Simulation summary

Q: What does r²SCAN+rVV10 give for a surface Hf atom (bonded to 6 O, and to C of the adsorbate; 1.2 Å below the adsorbate-free surface's top heavy atom) beside intact adsorbed CO on clean m-HfO2(001) (at a coverage of 0.95/nm²) (remark: the surface is metastable, as it has a lower form; a bond of the surface opens)?
A: The shortest Hf–O bond is 1.99 Å, the d_max(Hf–O) is 2.28 Å and the Hf–C bond length to the adsorbate is 2.23 Å.

Task: estimate the LAK on r²SCAN geometries result for an O atom (bonded to 1 Ga and 2 Zn; 3.15 Å from the defect) at an O vacancy holding one H (charge -1; as H on metal; the missing O was bonded to 1 Ga and 3 Zn; nearest metals Zn at 1.7 Å, Zn at 1.9 Å, Ga at 2.2 Å, Zn at 2.6 Å and Ga at 3.2 Å) in amorphous Ga-Zn mixed oxide with a molar Ga-to-Zn ratio of 1:1 (remark: such values missed their lab check; a learned potential made the glass; metals trap two of the electrons).
Answer: C_Q(¹⁷O) 4.34 MHz